Calculated properties

Within PBEsol, the neutral point defect Sn_Fe (next to 8 Fe and 3 Sn) in trigonal intermetallic Fe5Sn [P-3m1, no. 164] (supercell of 36 atoms) is found to have a mean outward relaxation of the nearest neighbours around the defect of 0.118 Å and a largest displacement magnitude among host-lattice atoms of 0.266 Å.
The neutral point defect V_Ge (6-fold site) in monoclinic SnGe3Si2N8 [C2/m, no. 12] (supercell of 28 atoms) was studied in PBEsol, where its mean outward relaxation of the nearest neighbours around the defect equals 0.096 Å and its largest displacement magnitude among host-lattice atoms equals 0.274 Å.
The neutral point defect V_Pd (site 5 of 5) in tetragonal intermetallic PtPd12In3 [P4/mmm, no. 123] (supercell of 32 atoms) was studied in r2SCAN, where its mean outward relaxation of the nearest neighbours around the defect equals -0.033 Å and its largest displacement magnitude among host-lattice atoms equals 0.058 Å.
Within r2SCAN, the neutral point defect V_In (next to 2 Ag, 6 In and 3 Ni) in trigonal intermetallic NiAg3In6 [P3m1, no. 156] (supercell of 30 atoms) is found to have a mean outward relaxation of the nearest neighbours around the defect of -0.146 Å and a largest displacement magnitude among host-lattice atoms of 0.459 Å.
The neutral point defect In_Ta in cubic intermetallic TaFe4In [F-43m, no. 216] (supercell of 24 atoms) was studied in r2SCAN, where its mean outward relaxation of the nearest neighbours around the defect equals 0.026 Å and its largest displacement magnitude among host-lattice atoms equals 0.031 Å.
The neutral point defect V_Se (site 4 of 4) in monoclinic Mg3Cd3S2Se4 [Cm, no. 8] (supercell of 36 atoms) was studied in r2SCAN, where its mean outward relaxation of the nearest neighbours around the defect equals -0.276 Å and its largest displacement magnitude among host-lattice atoms equals 0.937 Å.
The neutral point defect Pt_Ru (next to 5 Pt and 7 Ru) in orthorhombic intermetallic Ru5Pt3 [Cmm2, no. 35] (supercell of 32 atoms) was studied in r2SCAN, where its mean outward relaxation of the nearest neighbours around the defect equals 0.031 Å and its largest displacement magnitude among host-lattice atoms equals 0.041 Å.
Within r2SCAN, the neutral point defect V_P in orthorhombic Ga5NP2As2 [Imm2, no. 44] (supercell of 30 atoms) is found to have a mean outward relaxation of the nearest neighbours around the defect of -0.139 Å and a largest displacement magnitude among host-lattice atoms of 0.581 Å.
The neutral point defect V_Ir (next to 2 In and 10 Ir) in cubic intermetallic Ir7In [Fm-3m, no. 225] (supercell of 32 atoms) was studied in r2SCAN, where its mean outward relaxation of the nearest neighbours around the defect equals -0.015 Å and its largest displacement magnitude among host-lattice atoms equals 0.193 Å.
Within r2SCAN, the neutral point defect Ag_Zr in monoclinic CsRbAg2ZrTe4 [P2, no. 3] (supercell of 36 atoms) is found to have a mean outward relaxation of the nearest neighbours around the defect of 0.025 Å and a largest displacement magnitude among host-lattice atoms of 0.155 Å.
The neutral point defect V_Se (site 2 of 3) in monoclinic TeSe5 [C2, no. 5] (supercell of 36 atoms) was studied in PBEsol, where its mean outward relaxation of the nearest neighbours around the defect equals -0.015 Å and its largest displacement magnitude among host-lattice atoms equals 0.235 Å.
Within r2SCAN, the neutral point defect Co_Pt (next to 2 Co, 2 Ni and 8 Pt) in orthorhombic intermetallic Co2Pt6Ni [Fmmm, no. 69] (supercell of 27 atoms) is found to have a mean outward relaxation of the nearest neighbours around the defect of -0.044 Å and a largest displacement magnitude among host-lattice atoms of 0.095 Å.